DFT results

| Crystal | Symmetry | System | Theory | Remark | Result |
|---|---|---|---|---|---|
| AgInCr4Se8 | F-43m | temp. 600 K | DFT-r2SCAN | - | median mean free path (MFP) of heat-conducting phonons 56 nm; median phonon group velocity (heat-carrying modes) 2.1 km/s; median τ of heat-carrying phonons 20 ps |
| ZnHfO3 | R-3c | hole carriers | HSE06 with spin–orbit coupling | - | 300 K Seebeck coefficient when doped to 1e+18 carriers per cubic centimeter 644 μV/K; 300 K Seebeck coefficient when doped to 1e+19 carriers per cubic centimeter 446 μV/K; 300 K Seebeck coefficient when doped to 1e+20 carriers per cubic centimeter 251 μV/K; 300 K Seebeck coefficient when doped to 1e+21 carriers per cubic centimeter 87 μV/K |
| Nd4Si2O7Se3 | I41/amd | - | DFT-r2SCAN | without LO-TO splitting | highest optical phonon frequency at Γ 1002 cm⁻¹ |
| MnFe15 | Pm-3m | - | DFT-r2SCAN | - | F_vib including zero-point energy at 50 K 41 meV atom⁻¹; F_vib including zero-point energy at 100 K 39 meV atom⁻¹; F_vib including zero-point energy at 200 K 27 meV atom⁻¹; F_vib including zero-point energy at 298 K 5 meV atom⁻¹; F_vib including zero-point energy at 600 K -105 meV atom⁻¹; F_vib including zero-point energy at 1000 K -309 meV atom⁻¹ |